HfCoGe2 (P4/nmm), +4.5% biaxial strain in the (110) plane, other dimensions held by PBEsol -> minimum optical phonon frequency ω_min at the Γ point (imaginary modes negative) 77.80 cm^-1
tetragonal Ru2CuAl3 (No. 123) by PET-OMat-S (machine-learned potential) -> minimum optical phonon frequency ω_min at the Γ point (imaginary modes negative) 114.1 cm^-1
hexagonal Sr2NiAuP2 (No. 187) by PET-OMat-S (machine-learned potential) -> minimum optical phonon frequency ω_min at the Γ point (imaginary modes negative) 59.73 cm^-1
tetragonal MnGaGe (No. 129) by HSE06 -> minimum optical phonon frequency ω_min at the Γ point (imaginary modes negative) 81.54 cm^-1
trigonal Mg3Cd3Se5Te (No. 156), under uniaxial strain of -2.4% in the [0001] direction, other dimensions fixed by HSE06 -> minimum optical phonon frequency ω_min at the Γ point (imaginary modes negative) 22.32 cm^-1
rhombohedral KNbO3 (R3m) by r²SCAN -> minimum optical phonon frequency ω_min at the Γ point (imaginary modes negative) 185.3 cm^-1, average ε_∞ 4.877, static refractive index n(0) averaged over directions 2.208, n_e − n_o -0.097 [observed: KNbO3 (Amm2): electronic permittivity = 4.69, refractive index = 2.33 (at 633 nm); KNbO3 (orthorhombic, Amm2): size of the birefringence = 0.1789 (single crystal, at 532 nm)]
rhombohedral La2IrTe (No. 166) by PBEsol -> minimum optical phonon frequency ω_min at the Γ point (imaginary modes negative) 76.70 cm^-1
cubic PdIn2 (No. 225) by HISS -> minimum optical phonon frequency ω_min at the Γ point (imaginary modes negative) 128.8 cm^-1
hexagonal RbIn2TlSe4 (No. 187), (10-10) plane strained biaxially by +2% by PBEsol -> minimum optical phonon frequency ω_min at the Γ point (imaginary modes negative) 30.39 cm^-1
cubic FeV (No. 221), (001) plane strained biaxially by -2% by LDA -> minimum optical phonon frequency ω_min at the Γ point (imaginary modes negative) 193.0 cm^-1
orthorhombic BAlAs2 (No. 25), ε_biax = +3% in the (001) plane, all other strains zero by PET-OMat-S+D3(BJ) (machine-learned potential) -> minimum optical phonon frequency ω_min at the Γ point (imaginary modes negative) 64.94 cm^-1
tetragonal SrMoIr (No. 129) by PBEsol -> minimum optical phonon frequency ω_min at the Γ point (imaginary modes negative) 82.94 cm^-1, phonon contribution to the basal-plane electrical resistivity at room temperature 21.32 μΩ·cm, c-axis electron-phonon resistivity at room temperature 141.6 μΩ·cm, λ_e-ph 0.411, electronic mean free path ℓ at room temperature 5.616 nm
triclinic AsPO2F6 (No. 2) by r²SCAN+D3(BJ) -> minimum optical phonon frequency ω_min at the Γ point (imaginary modes negative) 41.56 cm^-1
trigonal CdZn2SeTe2 (No. 156) by PBEsol -> minimum optical phonon frequency ω_min at the Γ point (imaginary modes negative) 29.40 cm^-1
NiAs-type MgTe (No. 194) by PBEsol -> minimum optical phonon frequency ω_min at the Γ point (imaginary modes negative) 94.09 cm^-1, direction-averaged lattice contribution to the thermal conductivity at room temperature 3.101 W/m·K, κ_lat ⊥ c at room temperature 2.632 W/m·K, c-axis phonon thermal conductivity κ_ph at room temperature 4.038 W/m·K, isotropic average of the lattice thermal conductivity tensor at room temperature in the absence of isotopic disorder 3.156 W/m·K
orthorhombic Mg5Y (No. 65) by PBEsol -> minimum optical phonon frequency ω_min at the Γ point (imaginary modes negative) 140.8 cm^-1
Cd4ZnS5 (I-4m2) by HSE06 -> minimum optical phonon frequency ω_min at the Γ point (imaginary modes negative) 45.09 cm^-1
RhAl3S6 (R-3), +1.6% uniaxial strain along [0001], other dimensions held by r²SCAN -> minimum optical phonon frequency ω_min at the Γ point (imaginary modes negative) 154.2 cm^-1, average ε_∞ 9.619, static refractive index n(0) averaged over directions 3.102
triclinic Ag2InAlSeS3 (No. 1) by PBEsol -> minimum optical phonon frequency ω_min at the Γ point (imaginary modes negative) 26.73 cm^-1
trigonal In2GaAlP4 (No. 156) by r²SCAN -> minimum optical phonon frequency ω_min at the Γ point (imaginary modes negative) 49.12 cm^-1
trigonal Zr2Se (No. 164) by GFN1-xTB (tight binding) -> minimum optical phonon frequency ω_min at the Γ point (imaginary modes negative) 58.14 cm^-1
tetragonal Mo2Ga (No. 139) by PET-MAD-S 1.6 (machine-learned potential) -> minimum optical phonon frequency ω_min at the Γ point (imaginary modes negative) 160.9 cm^-1
FeSi (Pm-3m), +2% biaxial strain in the (110) plane by r²SCAN -> minimum optical phonon frequency ω_min at the Γ point (imaginary modes negative) 275.8 cm^-1
tetragonal Pt5Au (No. 123), (001) plane strained biaxially by -1.2% by PBEsol -> minimum optical phonon frequency ω_min at the Γ point (imaginary modes negative) 43.56 cm^-1